DFT results

C2 Lu1 Ni1 in #129, at the lattice parameters of ScNiC<sub>2</sub> by HSE06 hybrid DFT => density of states within about 0.2 eV of the Fermi level 0.272 states/eV per atom
Ag5 In4 Ni1 in #12 by r2SCAN+SOC => density of states within about 0.2 eV of the Fermi level 0.411 states/eV per atom
ZrIrGa5 in P4/mmm by LAK => density of states within about 0.2 eV of the Fermi level 0.327 states/eV per atom
Cd1 Cu2 O4 Zn1 in #44 by rev-vdW-DF2 => density of states within about 0.2 eV of the Fermi level 0.406 states/eV per atom
Hg1 Ir1 S4 in #10 by v2-sregTM => density of states within about 0.2 eV of the Fermi level 0.461 states/eV per atom
TaRe2Se4Te2 in P3m1 by r2SCAN+rVV10 => density of states within about 0.2 eV of the Fermi level 0.793 states/eV per atom
C2 Ga1 Mo4 Ni1 in #187 by WC => density of states within about 0.2 eV of the Fermi level 0.822 states/eV per atom
La2NiAl4Ge2 in I4/mmm by r2SCAN-L => density of states within about 0.2 eV of the Fermi level 0.522 states/eV per atom
TiSi3NbC5 in P3m1 by GGA-PBEsol => density of states within about 0.2 eV of the Fermi level 0.319 states/eV per atom
As4 B1 Ga4 Sb1 in #160, at the lattice parameters of Ga<sub>4</sub>BP<sub>4</sub>Sb by vdW-DF2 => density of states within about 0.2 eV of the Fermi level 0.063 states/eV per atom
Ga1 Ni1 Pd1 Sc1 in #216 by MS-B86bl => density of states within about 0.2 eV of the Fermi level 0.535 states/eV per atom, mean Fermi velocity 5.593 10⁵ m/s
Co1 Cu2 In2 Pt1 Zr2 in #115, at the lattice parameters of Zr<sub>2</sub>CoPtCu<sub>2</sub>Al<sub>2</sub> by GGA-PBEsol => density of states within about 0.2 eV of the Fermi level 0.643 states/eV per atom, shear modulus (Hill average) 61.47 GPa, Young's modulus (Hill average) 168.9 GPa, elastic constant C11 328.4 GPa, elastic constant C12 129.1 GPa, elastic constant C13 206.2 GPa